Simulation summary

With transition-state theory with Eckart tunneling on PBE0-D3(BJ)//ωB97X-D3(BJ), we obtain for the homogeneous gas-phase protolytic reaction between SiCl4 and H2O2 producing SiCl3OOH and HCl (remark: the same calculation in ωB97M-V missed its lab check on rates) a log10 of the rate constant in cm³ molecule⁻¹ s⁻¹ (100 °C, high-pressure limit) of -27.1, a log10 of the rate constant in cm³ molecule⁻¹ s⁻¹ (200 °C, high-pressure limit) of -24.3, a log10 of the rate constant in cm³ molecule⁻¹ s⁻¹ (300 °C, high-pressure limit) of -22.4 and a log10 of the rate constant in cm³ molecule⁻¹ s⁻¹ (400 °C, high-pressure limit) of -21.1.
Calculations on Ni migration by the interstitial mechanism in CoSi2 (space group Fm-3m) with RPBE on r²SCAN geometries (remark: not checked against measurements) yield a migration barrier (in all three dimensions) of 2.63 eV and a solution energy at the highest saddle (against bulk Ni) of 1.96 eV.
Calculations on Rh_Ir in Ir(111) (site depth 4.4 Å) with rev-vdW-DF2 yield a height of Rh above the clean surface's top atoms of -4.40 Å, a displacement of Rh from the lattice site of 0.01 Å, a distance from Rh to the nearest Ir of 2.72 Å, a Bader charge of Rh of 0.10 e and a largest displacement of a host atom of 0.01 Å.
Calculations on interstitial O in ScAl7N8 (space group Cm) (an ordered alloy, with the pure elements as reservoirs) with rev-vdW-DF2 with HSE06 band edges (remark: a lower state may be missing; not checked against measurements) yield a formation energy with Fermi level in mid gap of 0.40 eV and a most stable charge with Fermi level in mid gap of 0.00 e.
With ωB97M-V//ωB97X-D3(BJ), we obtain for Cl⁺ elimination from ZrCl4(PH3)⁺ in vacuum to yield ZrCl3(PH3) (remark: not checked against measurements) a dissociation energy at 0 K of 7.95 eV.
With r²SCAN-D4//ωB97X-D3(BJ), we obtain for the gas-phase dissociative electron attachment e⁻ + Mo(CO)2(PF3) → Mo(CO)2 + PF3⁻ (remark: not checked against measurements; a ground state's spin is unsure) a thermochemical threshold energy at 0 K of 2.70 eV.
With DFT-r2SCAN, we obtain for the Si self-interstitial (Si_i) in β-Si3N4 (space group P6_3/m, #176) (charge -2, Cs symmetry, atom: the defect's Si, with 2 N and 4 Si as neighbours) a single-atom (Einstein) wavenumber (stiffest axis, with all other atoms held) of 424 cm-1, a single-atom (Einstein) wavenumber (middle axis, with all other atoms held) of 298 cm-1 and a single-atom (Einstein) wavenumber (softest axis, with all other atoms held) of 265 cm-1.
With PBE0-D3(BJ)/SMD//B3LYP-D4 with 12 explicit outer waters, we obtain for the aqueous equilibrium [Cd(H2O)7]²⁺ + SO4²⁻ ⇌ [Cd(SO4)(H2O)5] + 2 H2O (ligand, in any protonation state: sulfate) (remark: the same calculation in ωB97M-V/SMD missed its lab check; the method's mean absolute error on like measurements is 2.2 log units) a log10 of the binding constant at 25 °C of 7.0.
With PBEsol ΔSCF on r²SCAN+rVV10 geometries, we obtain for an N atom (in C8H21HfN2O; bonded to 2 C and Hf) of the adsorbed product of the step O-Hf(NEt2)3* + H2O → O-Hf(NEt2)2(OH)* + HNEt2 (earlier: Hf(NEt2)4 binds at O-H and loses NEt2 as HNEt2) on hydroxylated monoclinic HfO2(-111), with 2.3 terminal OH and 2.3 bridging OH per nm² (coverage 0.76 per nm²) (remark: its lab check passed, but had no case like this; the product may have lower forms) a core-level N 1s binding energy (from the vacuum level of the adsorbate-free surface, calibrated to one measured line) of 402.74 eV.
Calculations on the gas-phase dissociative electron attachment e⁻ + Ga(C5Me5) → Ga⁻ + C5Me5 with PBE0-D3(BJ)//ωB97X-D3(BJ) (remark: not checked against measurements; an atom's spin-orbit lowering may be too small) yield a thermochemical threshold energy at 0 K of 2.96 eV.
Calculations on the reaction Ni(PF3)4(g) + 2 SiH2I2(g) → NiSi2(s) + 4 PF3(g) + 4 HI(g), per Ni(PF3)4 consumed with RPBE//rev-vdW-DF2 (remark: this method missed its lab check, putting depositions too far uphill) yield an electronic reaction energy of 2.95 eV, a reaction free energy with each gas at 1 bar (200 °C) of -0.79 eV, a reaction free energy with each gas at 1 bar (300 °C) of -1.48 eV and a reaction free energy with each gas at 1 bar (400 °C) of -2.16 eV.
With PBE0-D3(BJ)/SMD//B3LYP-D4, we obtain for the aqueous cleavage of the Sc-O bond of Sc(OH)2(H2O)-OSc(OH)2(H2O) (a cluster model of Sc2O3) by HF (3 further explicit waters, etchant at 1 mol/L, a path on which the metal first binds the new group) (remark: this method missed its lab check; includes the metal's uptake of water; the metal may hold too few waters; forms with a further bridge, which can be much lower, were left out) a Gibbs energy of the reactant complex relative to the separated reactants (25 °C) of -64.7 kJ/mol, a Gibbs energy of the first transition state relative to the separated reactants (Sc-F forms, 25 °C) of -31.4 kJ/mol, a Gibbs energy of the first intermediate relative to the separated reactants (with the bond whole and a new group other than water on the metal, 25 °C) of -100.3 kJ/mol, a Gibbs energy of the second transition state relative to the separated reactants (2 H transfers, 25 °C) of -63.8 kJ/mol, a Gibbs energy of the second intermediate relative to the separated reactants (with the bond whole and a new group other than water on the metal, 25 °C) of -63.7 kJ/mol and a Gibbs energy of the third transition state relative to the separated reactants (Sc-O breaks, 25 °C) of -52.0 kJ/mol.
Calculations on Sn on Si's site next to a vacancy of O in α-quartz SiO2 (space group P3221) (charge +2, atom: O with 3 Si at 1.77 to 1.84 Å, 1.8 Å from the defect) with PBEsol ΔSCF on r²SCAN geometries (remark: such values missed their lab check; an unsure alignment) yield a core-level O 1s binding-energy shift (relative to the perfect crystal) of 3.29 eV.
With r²SCAN with HSE06 band edges, we obtain for a Cu dopant on a Ta site (Cu_Ta) in orthorhombic Ta3N5 (8f Wyckoff site, 6 N neighbours, mean distance 2.09 Å) (remark: this method missed its lab check) a highest stable charge of 2 e.
Calculations on ZrO2:La,Ge (P21/c monoclinic), La on 6.25% and Ge on 3.12% of cation sites, compensating vacancies on 1.56% of O sites (σ = 0, single SQS configuration, Zr29La2GeO63) with r²SCAN+rVV10 yield a mean Bader charge of La of 2.15 e, a mean Bader charge of Zr of 2.68 e, a mean Bader charge of Ge of 2.46 e and a mean Bader charge of O of -1.34 e.
Calculations on SiCl2CH3* → CH3* + SiCl2* on Si-terminated TaSi2(10-12) with RPBE//rev-vdW-DF2 yield an activation barrier from the adsorbed reactant of 0.81 eV.